Compound  Space group  Case  Functional  Shortest Ir–O bond length, q = 0 [Å]  Δr(Ir) from the lattice site, q = 0 [Å]  Shortest Ir–O bond length, q = -1 [Å]  Δr(Ir) from the lattice site, q = -1 [Å]  Shortest Ir–O bond length, q = -3 [Å]  Δr(Ir) from the lattice site, q = -3 [Å]
polar orthorhombic hafnia  Pca21, no. 29  point defect Ir_Hf  DD-RSH-CAM  1.96  0.28  2.02  0.37  1.99  1.02